Simulation summary

* wurtzite Al0.86Sc0.14N(0001) film sandwiched between V-terminated VN(111) electrodes under short-circuit conditions, 8-cation-layer film, minority cations ordered in zigzag chains, rocksalt VN electrodes strained to the film lattice, monodomain with sharp interfaces, at the contact where P points toward the electrode: r2SCAN+rVV10 (remark: not checked against measurements) areal density of contacts from the film's Sc to the electrode's V 9.9 per nm², shortest length of contacts from the film's Sc to the electrode's V 2.74 Å, mean length of contacts from the film's Sc to the electrode's V 3.49 Å